GGA-PBEsol predicts that BaCaPtAl intermetallic (R3m, #160) has a θ_D from elastic constants of 101.2 K.

DFT-LDA predicts that RbCsZn2As2 (P-3m1) has a θ_D from elastic constants of 245.8 K.

GGA-PBEsol gives ruthenium tungsten oxide (RuWO5) (Amm2, #38) a θ_D from elastic constants of 528.8 K.

HSE12s predicts that ScAgS2 (P-421m) has a θ_D from elastic constants of 340.4 K.

GGA-PBEsol gives barium titanium tin oxide (Ba2TiSnO6) (Amm2, #38) a θ_D from elastic constants of 505.9 K.

GGA-PBEsol predicts that As3B2Ga2Sb (Cm, #8) has a θ_D from elastic constants of 391.1 K.

GGA-PBEsol gives PdRb2SeTe (Imm2, #44) a θ_D from elastic constants of 150.2 K.

GGA-PBEsol gives sodium scandium sulfide (NaScS2) (P-3m1, #164) a θ_D from elastic constants of 426.5 K.

PET-OMAD-S (machine-learned potential) gives Al2Te4Se (I4/m) a θ_D from elastic constants of 215.9 K.

GGA-PBEsol gives niobium tungsten molybdenum silicide (NbW2MoSi8) (Cmmm, #65) a θ_D from elastic constants of 643.6 K.

GGA-PBEsol gives rubidium cesium thorium oxide (Rb2Cs2ThO4) (C2/m, #12) a θ_D from elastic constants of 162.0 K.

HSE gives Ir2InAl (P4/mmm) a θ_D from elastic constants of 352.2 K.

PET-OMAD-S (machine-learned potential) predicts that tin silicide (Sn3Si2) (R3m, #160) has a θ_D from elastic constants of 244.7 K.

SevenNet-l3i5 (machine-learned potential) gives FeIn2 intermetallic (Fmmm, #69) (remark: not the ground state) a θ_D from elastic constants of 203.6 K.

GGA-PBEsol predicts that Si3GeSn2 (I-4m2) has a θ_D from elastic constants of 352.8 K.

MACE-MPA-0 (machine-learned potential) predicts that Pt2PdGa (Fmmm) has a θ_D from elastic constants of 238.0 K.